Simulation summary

VTi3O6 (space group Pm), +2% strain along [010], no Poisson relaxation by GGA-PBEsol => calculated band-gap energy 0.0 eV
ZnTe (space group F-43m) by GGA-PBE (remark: doubtful) => total (electronic + ionic) dielectric constant 12; vs experiment: static permittivity 10.4 (cubic, 300 K)
ordered Sn0.5Ge0.5O2 (space group R-3m) by HSE06@PBE => calculated band-gap energy 4.0 eV
SnPbS2 (space group P4/mmm) by GGA-PBE (remark: doubtful: it includes the strain energy of another functional's geometry) => total-energy difference E − E(ordered R-3m) 0.289 meV per atom